* a 6-layer stack of WS2 in AbA CaC AbA BcB CaC AbA stacking, sites lettered from the bottom, anions in capitals: r2SCAN+rVV10 (remark: not checked against measurements) average electrostatic potential at the atoms of layer 2 relative to those of layer 1 (layers numbered from the bottom) 60.3 mV, interlayer electron transfer from layer 1 up to layer 2 -1.72 ×10¹² cm⁻², average electrostatic potential at the atoms of layer 3 relative to those of layer 2 (layers numbered from the bottom) -54.5 mV, interlayer electron transfer from layer 2 up to layer 3 1.71 ×10¹² cm⁻², average electrostatic potential at the atoms of layer 4 relative to those of layer 3 (layers numbered from the bottom) -55.2 mV, interlayer electron transfer from layer 3 up to layer 4 1.70 ×10¹² cm⁻²